At the HISS level, SrCuSeF [No. 129] shows a minimum optical phonon frequency ω_min at the Γ point (imaginary modes negative) of 67.23 cm-1.
At the rVV10 level, CaAgSCl [No. 166] shows a minimum optical phonon frequency ω_min at the Γ point (imaginary modes negative) of 54.00 cm-1.
According to MACE-MPA-0 (machine-learned potential), inverse perovskite La3AlC (on the lattice of La3AlO) has a minimum optical phonon frequency ω_min at the Γ point (imaginary modes negative) of -65.55 cm-1.
At the DFT (r2SCAN) level, SrOF [No. 12] shows a minimum optical phonon frequency ω_min at the Γ point (imaginary modes negative) of 91.52 cm-1, an orientationally averaged electronic relative permittivity εr,∞ of 2.509 and a static refractive index n(0) averaged over directions of 1.584.